Q: What does PBEsol on r²SCAN+rVV10 geometries give for perovskite-structured LaAlO3 ((001) film at +1% biaxial strain, space group Imma, pseudocubic axes a ≤ b) (remark: not checked against measurements)?
A: The mean Born effective charge of La along a is 4.48 e, the mean Born effective charge of La along b is 4.48 e, the mean Born effective charge of La along c is 4.34 e, the mean Born effective charge of Al along a is 2.93 e, the mean Born effective charge of Al along b is 2.93 e and the mean Born effective charge of Al along c is 2.92 e.

Task: estimate the PBEsol on r²SCAN+rVV10 geometries result for perovskite-type SrTiO3 co-doped on the Sr sublattice with 1 La and 1 Na per 8 formula units (most favorable arrangement found, cell and ions relaxed, space group C2, referred to pseudo-cubic axes a ≤ b ≤ c) (remark: not checked against measurements).
Answer: mean Born effective charge of La along a 4.16 e, mean Born effective charge of La along b 4.16 e, mean Born effective charge of La along c 4.11 e, mean Born effective charge of Ti along a 7.17 e, mean Born effective charge of Ti along b 7.17 e and mean Born effective charge of Ti along c 7.13 e